DFT results

We ran r²SCAN+rVV10 on NiHf (space group No. 129) and found that its density of states within about 0.2 eV of the Fermi level is 1.127 states/eV per atom and its mean Fermi velocity is 2.039 10⁵ m/s.

When ZrNiGe2 (space group P4/nmm) is calculated with HSE06, the density of states within about 0.2 eV of the Fermi level is 0.418 states/eV per atom, the shear modulus (Hill average) is 70.87 GPa, the Young's modulus (Hill average) is 179.3 GPa, the elastic constant C11 is 205.9 GPa, the elastic constant C12 is 58.76 GPa and the elastic constant C13 is 107.8 GPa.

We ran rVV10 on TiHf₂Se₃Te₃ (space group No. 156) and found that its density of states within about 0.2 eV of the Fermi level is 0.302 states/eV per atom.

We ran vdW-DF-C09 on Ga₃IrLa (space group No. 107) and found that its density of states within about 0.2 eV of the Fermi level is 0.573 states/eV per atom.

We ran HISS on CaNaRb₂F₆ (space group No. 225) (3 GPa) (remark: doubtful: a missing or small moment may come from starting with too little spin, or none) and found that its density of states within about 0.2 eV of the Fermi level is 1.314 states/eV per atom.

When MgCa₂Ba (space group No. 225) is calculated with vdW-DF3-opt2, the density of states within about 0.2 eV of the Fermi level is 0.779 states/eV per atom.

When SrIrGe2 (space group R-3m) is calculated with r2SCAN, the density of states within about 0.2 eV of the Fermi level is 0.559 states/eV per atom and the mean Fermi velocity is 4.342 10⁵ m/s.

We ran HSEsol on SiGe₄C (space group No. 156) and found that its density of states within about 0.2 eV of the Fermi level is 0.056 states/eV per atom, its shear modulus (Hill average) is 63.93 GPa, its Young's modulus (Hill average) is 157.9 GPa, its elastic constant C11 is 177.3 GPa, its elastic constant C12 is 59.70 GPa and its elastic constant C13 is 45.96 GPa.

We ran WC on Ca2RhPt3 (space group R-3m) (+4.5% shear strain between [1-100] and [0001]) and found that its density of states within about 0.2 eV of the Fermi level is 0.427 states/eV per atom.

We ran HSE03 on Ta₃ZrC₄ (space group No. 65) and found that its density of states within about 0.2 eV of the Fermi level is 0.255 states/eV per atom.

We ran LDA on V₂TaGe₆ (space group No. 21) and found that its density of states within about 0.2 eV of the Fermi level is 0.516 states/eV per atom.

We ran MS2 on InCoSb (space group No. 216) and found that its density of states within about 0.2 eV of the Fermi level is 0.613 states/eV per atom and its mean Fermi velocity is 5.245 10⁵ m/s.

We ran PBEsol on Ga₂In₂Ba (space group No. 139) (+1.2% (110) biaxial strain) and found that its density of states within about 0.2 eV of the Fermi level is 0.265 states/eV per atom, its energy relative to the unstrained cell is 2.185 meV/atom and its mean in-plane stress, positive in tension is 1.108 GPa.

We ran r²SCAN+SOC on VBaN₃ (space group No. 63) (16 GPa) and found that its density of states within about 0.2 eV of the Fermi level is 0.165 states/eV per atom.

We ran r2SCAN on Bi₂HgInAs₂ (space group No. 6) (fixed CdHgBi₂As₂ cell) (remark: doubtful: this method may have relaxed the cell to another structure than the given one) and found that its density of states within about 0.2 eV of the Fermi level is 0.446 states/eV per atom.

When Ir₄PtNb (space group No. 216) is calculated with AM05, the density of states within about 0.2 eV of the Fermi level is 1.172 states/eV per atom.

We ran r2SCAN on ordered ScTe₀.₅S₀.₅ (space group No. 194) (fixed Y₂TeS cell) and found that its density of states within about 0.2 eV of the Fermi level is 0.466 states/eV per atom.

When ZnPtHfMg (space group No. 216) (10 GPa) is calculated with PBEsol+SOC, the density of states within about 0.2 eV of the Fermi level is 0.406 states/eV per atom and the mean Fermi velocity is 3.831 10⁵ m/s.

When MoHfSi (space group No. 189) is calculated with LDA (VWN), the density of states within about 0.2 eV of the Fermi level is 1.045 states/eV per atom.

When Cu₄ScY₃ (space group No. 123) is calculated with LDA, the density of states within about 0.2 eV of the Fermi level is 0.639 states/eV per atom.

We ran HISS on ZrPd2Ag (space group I4/mmm) and found that its density of states within about 0.2 eV of the Fermi level is 0.328 states/eV per atom and its mean Fermi velocity is 6.300 10⁵ m/s.

We ran LAK on TaW3Mo4 (space group Pmmm) (+1.5% biaxial strain in the (100) plane, other dimensions held) and found that its density of states within about 0.2 eV of the Fermi level is 0.461 states/eV per atom.

We ran PBEsol on CuRu₂Sc₃ (space group No. 123) and found that its density of states within about 0.2 eV of the Fermi level is 0.580 states/eV per atom, its shear modulus (Hill average) is 56.81 GPa, its Young's modulus (Hill average) is 148.9 GPa, its elastic constant C11 is 238.1 GPa, its elastic constant C12 is 80.71 GPa and its elastic constant C13 is 90.79 GPa.

When hexagonal Pd₂Ge (space group No. 189) is calculated with r2SCAN, the density of states within about 0.2 eV of the Fermi level is 0.209 states/eV per atom.

We ran HSE06 on Sn₂CuBa (space group No. 166) and found that its density of states within about 0.2 eV of the Fermi level is 0.298 states/eV per atom and its mean Fermi velocity is 7.275 10⁵ m/s.

We ran optB86b-vdW on Ge₂GaSbSe₅ (space group No. 160) and found that its density of states within about 0.2 eV of the Fermi level is 0.257 states/eV per atom.

When Ru₂TiCN₂ (space group No. 164) is calculated with r2SCAN, the density of states within about 0.2 eV of the Fermi level is 0.655 states/eV per atom, the Drude plasma energy (mean over directions) is 3.876 eV, the Drude plasma energy (in the basal plane) is 3.781 eV, the Drude plasma energy (along c) is 4.058 eV, the resistivity times mean free path, ρλ (mean over directions) is 11.40 10⁻¹⁶ Ω m² and the resistivity times mean free path, ρλ (in the basal plane) is 11.84 10⁻¹⁶ Ω m².

When B2 RuAl (space group Pm-3m) (+3% shear strain between [001] and [110]) is calculated with r2SCAN, the density of states within about 0.2 eV of the Fermi level is 0.759 states/eV per atom, the mean Fermi velocity is 5.786 10⁵ m/s, the energy relative to the unstrained cell is 5.024 meV/atom and the shear stress is 4.072 GPa.

We ran MS2 on Ir2InGa (space group P4/mmm) and found that its density of states within about 0.2 eV of the Fermi level is 0.313 states/eV per atom and its mean Fermi velocity is 7.832 10⁵ m/s.

When AgPt (space group No. 164) (fixed AuAg cell) is calculated with PBEsol, the density of states within about 0.2 eV of the Fermi level is 0.872 states/eV per atom, the mean Fermi velocity is 4.244 10⁵ m/s, the Drude plasma energy (mean over directions) is 6.033 eV, the Drude plasma energy (in the basal plane) is 6.552 eV, the Drude plasma energy (along c) is 4.829 eV and the resistivity times mean free path, ρλ (mean over directions) is 8.833 10⁻¹⁶ Ω m².

We ran LDA on Ti2MoCr (space group Fm-3m) (remark: not the ground state) and found that its density of states within about 0.2 eV of the Fermi level is 1.644 states/eV per atom, its mean Fermi velocity is 3.026 10⁵ m/s, its spin polarisation near the Fermi level is -36.75 % and its largest spin moment on one atom is 1.784 μB.

When hafnium disilicide (space group No. 63) (fixed NbSi₂ cell) is calculated with HSE06, the density of states within about 0.2 eV of the Fermi level is 0.172 states/eV per atom.